DFT results

Task: estimate the r2SCAN result for tetragonal LuSF (space group #129).
Answer: ε_∞ (r2SCAN) 5.46

Q: What does r2SCAN give for trigonal CaBeO2 (space group #152)?
A: The ε_∞ (r2SCAN) is 3.22.

Task: estimate the r2SCAN result for CsCl-type CsH.
Answer: ε_∞ (r2SCAN) 3.36

Task: estimate the r2SCAN result for MgBeSiO4 (space group I-4).
Answer: ε_∞ (r2SCAN) 2.65